DFT results

## Ti-Pt compound Ti3Pt5 (No. 72), (101) face, outermost layer TiPt, subsurface TiPt3
r2SCAN meta-GGA results
work function: 4.68 eV

## Cs3NaPb4 (Cmcm), (010) surface, ending in Cs over 2 Pb, from the bulk band edges
HSE06 hybrid DFT results
ionization potential: 2.39 eV

## (AsxSb1−x)2Te3 (x = 0.6335) (No. 166), random alloy
r²SCAN+rVV10 results
mean nearest neighbour distances (As–Te): 2.95 Å
mean nearest neighbour distances (Sb–Te): 3.06 Å

## potassium sodium aluminum antimonide (K6Na3AlSb4) (No. 194), (10-10) face, outermost layer Na, subsurface Al, from the bulk band edges
HSE06 hybrid DFT results
ionization potential: 3.03 eV

## niobium cobalt arsenide (NbCoAs) (No. 62), (210) face, outermost layer As, subsurface Nb
r2SCAN meta-GGA results
outer atoms move out from slab middle (As): 0.10 Å

## Mg3 N4 Si1 Sr1 (No. 88), aluminum substitutional on silicon
r²SCAN with HSE06 band edges results
remark: further charges may be stable
transition level above valence band (0/-1): 0.60 eV
transition level below conduction band (0/-1): 3.16 eV

## alpha-CsCl (Pm-3m), (110) surface, ending in CsCl over CsCl
r²SCAN+rVV10 results
surface energy: 0.27 J/m²

## strontium metasilicate (No. 2), chlorine substitutional on oxygen, site 2i at 0.13 0.6 0.06, in the growth that favours it most
r²SCAN with HSE06 band edges results
formation energy with Fermi level in mid gap: 1.22 eV

## C15H10Cl2O (No. 2), vacant chlorine site, site 2i at 0.07 0.94 0.11
DD-RSH-CAM results
transition level above valence band (+1/0): 0.06 eV
transition level below conduction band (+1/0): 4.14 eV

## tetragonal double perovskite strontium zinc tungstate(101), outermost layer a half-occupied layer of Zn, subsurface O
r2SCAN meta-GGA results
filled surface states above valence top: 0.13 eV
tensile surface stress averaged over directions: -1.2 N/m

## Y-Rh-Pt compound Y2Rh3Pt (No. 166), (10-11) face, outermost layer a half-occupied layer of Y, subsurface Rh
r2SCAN meta-GGA results
work function: 3.62 eV

## titanium dioxide(B) (No. 12), sulfur substitutional on oxygen, site 4i at 0.13 0 0.5
DD-RSH-CAM results
remark: further charges may be stable
transition level above valence band (+4/+2): 2.96 eV
transition level below conduction band (+4/+2): 2.52 eV
transition level above valence band (+2/0): 3.29 eV
transition level below conduction band (+2/0): 2.19 eV

## tungsten sulfoselenide(0001) (No. 164), outermost layer S, subsurface W, S and Se, from the bulk band edges
r²SCAN+rVV10 results
ionization potential: 5.20 eV

## potassium tetrabromogallate(11-20) (No. 161), outermost layer 2 Br, subsurface Br
r²SCAN+rVV10 results
tensile surface stress averaged over directions: 0.1 N/m

## collinsite (Ca2Mg(PO4)2·2H2O), fluorine substitutional on oxygen, site 2i at 0.07 0.95 0.28, in the growth that favours it most
r²SCAN with HSE06 band edges results
formation energy with Fermi level in mid gap: 1.78 eV

## ScHfCoIr (F-43m), (111) surface, ending in half a plane of Co over Sc
r2SCAN meta-GGA results
work function: 3.23 eV

## gallium aluminum phosphide (GaAl4P5) (No. 44), chromium substitutional on gallium
r²SCAN with HSE06 band edges results
emission width at 300 K (electron capture at charge +1): 0.30 eV

## C2 Se1 Te1 Zr4(0001) (No. 187), outermost layer a half-occupied layer of Te, subsurface Zr
r2SCAN meta-GGA results
outer atoms move out from slab middle (Te): 0.03 Å

## yttrium copper selenide (YCuSe2) (No. 10), zirconium substitutional on yttrium, site 1f at 0 0.5 0.5
r²SCAN with HSE06 band edges results
emission width at 300 K (hole capture at charge 0): 0.23 eV

## Co-Be compound CoBe5 (No. 216), (110) face, outermost layer a half-occupied layer of Be, subsurface CoBe3
r2SCAN meta-GGA results
surface energy: 2.49 J/m²

## mercury cadmium telluride (HgCdTe2) (No. 156), (10-10) face, outermost layer a half-occupied layer of HgTe, subsurface CdTe
r²SCAN+rVV10 results
mean surface energy: 0.38 J/m²
mean tensile surface stress averaged over directions: 0.3 N/m

## SrAlB3O7 (Cmme), (110) surface, ending in half a plane of BO over O
r2SCAN meta-GGA results
filled surface states above valence top: 0.65 eV
empty surface states below conduction bottom: 0.27 eV
tensile surface stress averaged over directions: -0.7 N/m

## Ga4SiO8 (C2/m), N on O's site, site 4i at 0.35 0 0.54
HSE06 hybrid DFT results
transition level above valence band (0/-1): 1.57 eV
transition level below conduction band (0/-1): 3.03 eV

## As1 Ba1 Se3 (No. 14), chlorine substitutional on selenium, site 4e at 0.13 0.19 0.95
DD-RSH-CAM results
remark: further charges may be stable
transition level above valence band (+1/-1): 1.44 eV
transition level below conduction band (+1/-1): 1.42 eV